Cu2MgSc (space group P6_3/mmc, no. 194); DFT (PBEsol); E_form -0.19 eV per atom
SSe3Sn5Te (space group I4mm, no. 107); PET-OMAD-S (machine-learned potential); E_form -0.39 eV per atom
Si3Sn (space group C2/m, no. 12); HSE06 hybrid DFT; E_form 0.13 eV per atom
CuPdRhSc (space group Pmmm, no. 47); DFT (PBEsol); E_form -0.65 eV per atom
P4Ru6Sc (space group P-6m2, no. 187); AM05; E_form -0.80 eV per atom
CuGe2PdSr (space group I-4m2, no. 119); optB88-vdW; E_form -0.55 eV per atom
Cu2HfY (space group P4/mmm, no. 123); MS-B86bl; E_form -0.17 eV per atom
F6Li2Te (space group P-31m, no. 162); HSE06 hybrid DFT; E_form -2.49 eV per atom
Li2S2Se2SiZn (space group C2, no. 5); r2SCAN meta-GGA; E_form -1.07 eV per atom
AuPt2Zn (space group I-4m2, no. 119); MACE-MPA-0 (machine-learned potential); E_form -0.20 eV per atom
CSn3 (space group P-3m1, no. 164); PET-OMAD-S (machine-learned potential); E_form 0.53 eV per atom
NbNi2Si2 (space group I4/mmm, no. 139); HSE06 hybrid DFT; E_form -0.65 eV per atom
CsRbAuBr (space group F-43m); PET-MAD-S 1.6+D3(BJ) (machine-learned potential); E_form -1.21 eV per atom
LaBiCu2O2Te2 (space group P4mm); r2SCAN meta-GGA; E_form -1.33 eV per atom
AgSSbSe2 (space group Cmc2_1, no. 36); mBEEF; E_form 0.02 eV per atom
Mo7Ti (space group Cmmm, no. 65); PET-OMAD-S (machine-learned potential); E_form -0.08 eV per atom
H6NaOsSc (space group F-43m, no. 216); r2SCAN+rVV10+SOC; E_form -0.50 eV per atom
CaLaAsTe (space group R3m); rev-vdW-DF2 (remark: doubtful: it includes the strain energy of another functional's geometry); E_form -1.59 eV per atom
S6SeTeZn8 (space group R3m, no. 160); PET-OMat-S (machine-learned potential); E_form -0.73 eV per atom
ZnAlBS4 (space group I-4); DFT (PBEsol); E_form -0.78 eV per atom
Cd2Ga2O5 (space group R3m, no. 160); DFT (PBEsol); E_form -1.43 eV per atom
ScB4N5 (space group I-4m2); DFT (PBEsol); E_form -1.02 eV per atom
AlAs2In5Sb4 (space group P3m1, no. 156); HSE06 hybrid DFT (remark: doubtful: it includes the strain energy of another functional's geometry); E_form -0.26 eV per atom
Al3As2GaPSb (space group Pm, no. 6); r2SCAN+rVV10 (remark: doubtful: it includes the strain energy of another functional's geometry); E_form -0.44 eV per atom